First-principles data

Within PBE+D3, a neutral vacancy on the P sublattice (V_P) in zinc-blende indium phosphide (No. 216) (32-atom cell) (remark: doubtful) is found to have a net spin moment of the cell of 0.322 μB and a largest spin moment on one atom of 0.044 μB.
Cs2Y2Hg2SeS5 (No. 38) was studied in r²SCAN, where its energy of mixing from CsYHgSe3 and CsYHgS3 in the Cmcm structure equals 4.747 meV/atom.
The (010) surface of Si2N2O (Cmc21) (11.0 Å film) was studied in HSE06@PBE, where its electron affinity equals 2.83 eV.
Within r²SCAN, a Zr-on-Hf substitution (Zr_Hf) in HfWCN (No. 156) (1 in 9) is found to have a substitution energy of 0.13 eV.
An isolated sheet of 3R-molybdenum diselenide (No. 160) (1 layer) was studied in HSE06@PBE, where its ionization potential equals 5.41 eV.
Within AM05, a neutral vacancy on the Hf sublattice (V_Hf) in HfNiGe (No. 119) (under +2% of biaxial strain in the (001) plane (on the ordered crystal's own axes), 24-atom cell) is found to have a calculated widest gap near the Fermi level of 0.321 eV and a calculated gap between filled and empty levels of 0.000 eV.
The (010) surface of PdAuSn8 (C222) (17.3 Å film) was studied in GGA-PBEsol, where its work function equals 4.06 eV.
Within r²SCAN, B2 ScRh(1 1 0) surface (9.0 Å film) is found to have a work function of 4.08 eV.
Within PBE+D3, cubic rubidium sulfide is found to have a calculated smallest direct gap of 2.379 eV.
Ba5SrPbSnO2 (P4/mmm) was studied in SevenNet-0+D3(BJ) (machine-learned potential), where its volume equals 32.0 Å³ per atom.
Within GGA-PBEsol, a neutral vacancy on the Sn sublattice (V_Sn) (next to 3 S and 3 Te) in Sn3STe2 (No. 164) (24-atom cell, from the pure elements) (remark: doubtful) is found to have a defect formation energy of 0.72 eV.
A neutral vacancy on the Y sublattice (V_Y) in rock-salt yttrium monoselenide (32-atom cell) was studied in r²SCAN, where its density of states within about 0.4 eV of the Fermi level equals 0.445 states/eV per atom.
Within GGA-PBEsol, RuRh2CoAl4 (No. 99) (remark: without LO-TO splitting) is found to have a top optical phonon of 413 cm⁻¹.
A neutral Si vacancy (site 10 of 11) in GeSi11 (P3m1) (36-atom cell) was studied in GGA-PBE, where its calculated gap between filled and empty levels equals 0.000 eV.
A Ge-on-Al substitution (Ge_Al) in lithium aluminum hydride (LiAlH4) (No. 215) (1 in 8) was studied in GGA-PBEsol (remark: doubtful), where its net spin moment of the cell equals 0.331 μB and its largest spin moment on one atom equals 0.004 μB.
Co3Ni3Sn4TeS3 (No. 8) was studied in SevenNet-l3i5 (machine-learned potential), where its volume equals 17.3 Å³ per atom.